crystal	space group	method	remark	result
ordered Na$_{0.5}$Li$_{0.5}$TaS$_2$	P-3m1	DFT (PBEsol)	-	hole eff. mass (directional harmonic avg.) 0.610 m₀; Voigt–Reuss–Hill shear modulus 59.96 GPa; Hill-averaged Young's modulus 147.0 GPa; elastic stiffness coefficient c$_{11}$ 200.1 GPa; elastic stiffness coefficient c$_{12}$ 52.32 GPa
ordered AlSe$_{0.5}$S$_{0.5}$	R3m	SCAN+rVV10	doubtful: it relaxed to a cell whose proportions differ from the given one's by over 8%	hole eff. mass (directional harmonic avg.) 0.189 m₀
ordered Cd$_{0.5}$Zn$_{0.5}$S$_{0.25}$Te$_{0.75}$	Pmm2	DFT (r2SCAN)	-	hole eff. mass (directional harmonic avg.) 0.245 m₀
RbCdP	P4/nmm	DFT (PBEsol)	-	hole eff. mass (directional harmonic avg.) 0.463 m₀; Voigt–Reuss–Hill shear modulus 17.37 GPa; Hill-averaged Young's modulus 43.17 GPa; elastic stiffness coefficient c$_{11}$ 69.21 GPa; elastic stiffness coefficient c$_{12}$ 13.96 GPa
CsVCl$_6$	F-43m	EV93	doubtful	hole eff. mass (directional harmonic avg.) 3.218 m₀
Rb$_2$CdCl$_2$Br$_2$	I4/mmm	r2SCAN+D3(BJ)-ATM	doubtful	hole eff. mass (directional harmonic avg.) 5.527 m₀
Sc$_3$AlO$_6$	R-3	TM	-	hole eff. mass (directional harmonic avg.) 2.017 m₀
C$_4$BiSbO$_6$	Cm	OFR2	-	hole eff. mass (directional harmonic avg.) 0.704 m₀
gallium orthoniobate (GaNbO$_4$)	F-43m	optB88-vdW	doubtful	hole eff. mass (directional harmonic avg.) 3.735 m₀
PbMg$_3$Zn$_2$Se$_6$	Cm	hybrid DFT (HSE06)	-	hole eff. mass (directional harmonic avg.) 1.116 m₀
Pb4SSe2Te	R3m	DFT (r2SCAN)	doubtful	hole eff. mass (directional harmonic avg.) 0.143 m₀
Cs2AlH5	P4/mmm	DFT (PBEsol)	doubtful	hole eff. mass (directional harmonic avg.) 0.866 m₀
Sc3InS6	R3	DFT-LDA	-	hole eff. mass (directional harmonic avg.) 0.444 m₀
KInO$_2$	P6$_3$/mmc	HLE16	doubtful	hole eff. mass (directional harmonic avg.) 2.583 m₀
LHO (La$_2$Hf$_2$O$_7$)	C2/m	r2SCAN+D3(BJ)-ATM	doubtful	hole eff. mass (directional harmonic avg.) 1.807 m₀
Sr2Cu2CdO2Se2	I4/mmm	DFT (r2SCAN)	-	hole eff. mass (directional harmonic avg.) 0.606 m₀